LDA on PBEsol geometries predicts that randomly placed Si vacancies in hexagonal VSi$_{2}$ in P6$_{2}$22 (5% of Si sites or 3.2 defects per 100 total sites, initial magnetic moments parallel) has a mean size of an atom's magnetic moment of 0.00 μB and a largest size of an atom's magnetic moment of 0.00 μB.